Computed values

crystal; space group; method; ΔE_mix vs. P4̄m2 InGa₃P₂Sb₂ and P4̄m2 InGa₃As₂Sb₂ [meV/atom]
In2Ga6As3PSb4; Fmm2; HSE06; 0.423